{"formula": "Mn6ZnGe (manganese zinc germanide)", "sg": "P-6m2, No. 187", "xc": "r²SCAN", "total magnetic moment per atom [μ_B/atom]": 1.5}
{"formula": "Cs2LiCrBr6", "sg": "P-3m1", "case": "spins up-up-down", "xc": "HSE", "total magnetic moment per atom [μ_B/atom]": 0.1}
{"formula": "CoPt2Ni8", "sg": "C2/m", "case": "-1% biaxial strain in the (010) plane", "xc": "HISS", "total magnetic moment per atom [μ_B/atom]": 0.9}
{"formula": "W2Fe3As (tungsten iron arsenide)", "sg": "P63/mmc, No. 194", "case": "parallel spin alignment", "xc": "GGA-PBEsol", "remark": "doubtful", "total magnetic moment per atom [μ_B/atom]": 0.6}
{"formula": "EuSnSeTe", "sg": "I-4m2, No. 119", "xc": "r²SCAN", "total magnetic moment per atom [μ_B/atom]": 1.7}
{"formula": "NbV2CrN4 (niobium vanadium chromium nitride)", "sg": "Cmmm, No. 65", "xc": "MS-B86bl", "total magnetic moment per atom [μ_B/atom]": 0.6}
{"formula": "intermetallic Gd4PtHg2Ga", "sg": "Pmmm, No. 47", "case": "-2.25% uniaxial strain parallel to [010]", "xc": "GGA-PBEsol", "total magnetic moment per atom [μ_B/atom]": 3.6}
{"formula": "NbCr3C4 (niobium chromium carbide)", "sg": "Pm-3m, No. 221", "case": "-3% (001) biaxial strain, out-of-plane dimension fixed", "xc": "r²SCAN", "total magnetic moment per atom [μ_B/atom]": 0.8}